First-principles data

Crystal, Symmetry, Case, Method, Remark, Result
intermediate in the aqueous cleavage of the Ge-O bond of Ge(OH)3-OSiH3 (a cluster model of SiGe's oxide) by HF2⁻, -, "no further explicit waters, etchant at 1 mol/L, associative path; at this point: adduct", ωB97M-V/SMD//B3LYP-D4, -, Ge-O Wiberg bond order (bond to the leaving group) 0.68; intrinsic atomic orbital charge on the central Ge 1.76 e; intrinsic atomic orbital charge on the leaving O -0.99 e; Ge-F Wiberg bond order (new bond) 0.45
GaInO4Zn, "P2/m, No. 10", "In monovacancy adjacent to interstitial H, cations ordered, In site, first shell of 6 O with mean distance 2.19 Å, m_tot = 1 μB at q = -1 and 0 μB at q = -2", HSE06, -, mass-weighted displacement ΔQ between the charge states (-1/-2) 2.96 amu^½ Å; largest displacement of an atom between the charge states (-1/-2) 0.19 Å
"W/Ag(2 ML)/Ru(0001) (single adatom, pseudomorphic film)", -, -, r2SCAN+rVV10, "the adatom is metastable, as it's lower once it enters or rearranges the surface; the adatom is partly embedded, or the surface buckles under it; the added element's arrangement is assumed", energy change on exchange with a surface atom -1.199 eV
the aqueous oxidation of the Si-Si bond of SiH(OH)2-SiH3 (a cluster model of silicon) by H2O2, -, "3 further explicit waters, etchant at 1 mol/L, a second alternative to the lowest path found, multistep oxidation", DLPNO-CCSD(T)/CBS//B3LYP-D4 plus ωB97M-V/SMD solvation, this method missed its lab check, Gibbs energy barrier at 25 °C (largest rise from the reactants or any minimum reached first) 99.3 kJ/mol
"In-Ga-Zn oxide (amorphous, 3:2:1 metal atomic ratio)", -, "O atom (bonded to 1 In and 2 Ga; 2.64 Å from the defect) at an O vacancy holding one H (charge +1; as H on metal; the missing O was bonded to 1 In, 2 Ga and 1 Zn; nearest metals Ga at 1.8 Å, In at 2.0 Å, Ga at 2.6 Å, Zn at 3.1 Å and Ga at 3.2 Å)", r2SCAN, "not checked against measurements; a learned potential made the glass; without the cell's charged background, about 0.2 eV higher per unit of positive charge; with the core hole its sign may differ", initial-state O 1s binding-energy shift (relative to its element's mean in the defect-free film) 0.35 eV; initial-state O 1s binding-energy shift (relative to the same atom without the defect) 0.04 eV
the aqueous cleavage of the Si-O bond of SiF3-OSiH3 (a cluster model of SiO2) by OH⁻, -, "no further explicit waters, etchant at 1 mol/L, associative path", LC-ωPBE-D3(BJ)/SMD//B3LYP-D4, this method missed its lab check; the change with temperature is unreliable; with so few waters the barrier may be far off, "log10 of the Eyring rate per bond in s⁻¹ (80 °C, 1 mol/L of etchant) -1.6"
"gallium zinc oxide (amorphous, 5 Ga per 1 Zn)", -, "O atom (neighbours Ga at 1.84 Å (which has 4 O), Ga at 1.95 Å (4 O), Ga at 2.09 Å (4 O); 1.99 Å from the defect) at an O vacancy (charge +2; the missing O was bonded to 3 Ga; nearest metals Ga at 1.7 Å, Ga at 2.4 Å, Ga at 2.7 Å, Ga at 2.9 Å and Ga at 3.2 Å), smeared by 1 eV, energy axis anchored to the peak position measured for ZnO", LAK with a full core hole on r2SCAN geometries, such values missed their lab check; a learned potential made the glass, onset of the O K-edge absorption (where the cross-section reaches 0.25 Mb) 532.26 eV; centroid of the O K-edge absorption (over 528 to 548 eV) 538.28 eV; peak energy of the O K-edge absorption (1st of 4 peaks) 533.3 eV; peak energy of the O K-edge absorption (2nd of 4 peaks) 534.8 eV; peak energy of the O K-edge absorption (3rd of 4 peaks) 537.3 eV; peak energy of the O K-edge absorption (4th of 4 peaks) 540.9 eV
reaction CoH(PF3)4* → Co(PF3)4* + H* on Si-terminated CoSi2(111) precovered with 2.7 N(CH3)2 per nm², -, simulation cell of 1.49 nm² in the surface plane, harmonic transition-state theory on rev-vdW-DF2, "this method missed its lab check on clean surfaces' barriers; may be too fast, as any rise to the separated fragments isn't counted", "log10 of the forward rate constant in s⁻¹ (200 °C) 12.7; log10 of the forward rate constant in s⁻¹ (300 °C) 12.8; log10 of the forward rate constant in s⁻¹ (400 °C) 12.9; log10 of the reaction probability per collision from the gas (300 °C, if the layer doesn't block it) 0.0"
amorphous In-Ga-Zn oxide (In:Ga:Zn = 1:2:1), -, "O atom (bonded to 3 In and 1 Ga; 3.98 Å from the defect) at an O vacancy with one H 3.9 Å away (charge -1; as H on metal; the missing O was bonded to 2 Ga and 1 Zn; the metals nearest to the vacant site are Ga at 1.3 Å, Ga at 2.1 Å, In at 2.1 Å, Ga at 3.3 Å and Ga at 3.4 Å)", HSE06 on r2SCAN geometries, "such values missed their lab check; a learned potential made the glass; metals trap two of the electrons, and in HSE06 such forms are almost never as stable as charge +1", quadrupole coupling C_Q of ¹⁷O 1.98 MHz
F⁻ attack on Si(OH)3-CH2Si(OH)3 (a cluster representing SiC or SiCO) with Si–C cleavage in water, -, "1 M etchant, 3 more waters treated explicitly, associative channel", LC-ωPBE-D3(BJ)/SMD//B3LYP-D4, this method missed its lab check; the change with temperature is unreliable, "log10 of the Eyring rate per bond in s⁻¹ (80 °C, 1 mol/L of etchant) -10.7"
"HfO2:Sc (Pca2₁, 6.25% cation-site substitution, 1.56% of O sites vacant for charge balance)", -, "biaxially strained (-2%) (001) film, single Hf30Sc2O63 SQS, coherent polarization reversal, O-crossing path through Pbcm (cation planes traversed)", LDA, not checked against measurements, "switching barrier 141.3 meV per formula unit; energy of the reversed state relative to the start, with the dopants left in place 1.6 meV per formula unit; spontaneous polarization (half the charge switched along c) 67.0 μC/cm²"
gas-phase ligand exchange between VOCl3 and Al(C2H5)3 to form VO(C2H5)Cl2 and Al(C2H5)2Cl, -, -, transition-state theory with Eckart tunneling on PBE0-D3(BJ)//ωB97X-D3(BJ), "not checked against measurements; a lower saddle may exist; one step's saddle wasn't found in DFT; overstated, as the saddle lies below the reactants", "log10 of the rate constant in cm³ molecule⁻¹ s⁻¹ (100 °C, high-pressure limit) -13.1; log10 of the rate constant in cm³ molecule⁻¹ s⁻¹ (200 °C, high-pressure limit) -13.7; log10 of the rate constant in cm³ molecule⁻¹ s⁻¹ (300 °C, high-pressure limit) -14.0; log10 of the rate constant in cm³ molecule⁻¹ s⁻¹ (400 °C, high-pressure limit) -14.3"
α-quartz O2Si, "P3_221, No. 154", "S replacing O adjacent to interstitial F, ground-state configuration in each charge state", DD-r2SCAN, the supercell may bias an open shell's anisotropy; not checked against measurements, "slope of the formation energy with tensile biaxial strain in the (001) plane (charge 0) -204 meV/%; slope of the formation energy with tensile strain under uniaxial stress along [100] (charge 0, minimum over orientations) -112 meV/%; slope of the formation energy with tensile strain under uniaxial stress along [100] (charge 0, maximum over orientations) -43 meV/%"
HfSi2, "Cmcm, No. 63", "freestanding 2.43-nm-thick (010)-oriented thin film, 16 atomic layers, Si termination top and bottom, bulk-truncated d12(Si–Hf) = 2.10 Å", r2SCAN, this method missed its lab check on elements' work functions, work function 5.33 eV
zinc-blende AlAs, F-43m, "Ge on As's site, charge +1, 2 unpaired electrons, no free-carrier scattering, 1e20 defects/cm³", HSE06 (partly with r2SCAN force constants) + T-matrix and Boltzmann transport, "the same calculation in r2SCAN missed its lab check on dopants that give free carriers; leaves out scattering by the defect's spin or reorientation; rough, as its electronic state depends on the k-points", mean phonon-defect scattering rate from the mass change alone (0.5 THz) 1.5e-05 ns⁻¹; mean phonon-defect scattering rate from the mass change alone (1 THz) 0.00027 ns⁻¹; mean phonon-defect scattering rate from the mass change alone (1.5 THz) 0.0017 ns⁻¹; mean phonon-defect scattering rate from the mass change alone (2 THz) 0.0077 ns⁻¹; mean phonon-defect scattering rate from the mass change alone (3 THz) 0.084 ns⁻¹; mean phonon-defect scattering rate from the mass change alone (4 THz) 0.093 ns⁻¹
"hydroxylated α-Al2O3(0001), with 15.3 bridging OH per nm²", -, "band of the umbrella of CH3 bonded to Al (2 modes per cell) at the reacting site after the step O-SiMe3* + AlMe3 → O-AlMe2* + SiMe4 (earlier: SiMe3(NMe2) binds at O-H and loses NMe2 as HNMe2), 1.4 nm² cell", r2SCAN+rVV10, such values missed their lab check in r2SCAN+rVV10; the product may have lower forms, harmonic wavenumber (intensity-weighted mean) 1214 cm-1; harmonic wavenumber with D in place of H 948 cm-1